DFT results

We ran DFT (PBEsol) on the (650) surface plane of Cu [Fm-3m, #225] (non-reconstructed, misoriented from the (110) plane) (remark: not checked against measurements) and found that its work function Φ is 4.49 eV. As measured, Cu (Fm-3m) has a work function of 4.7 eV (photoelectric).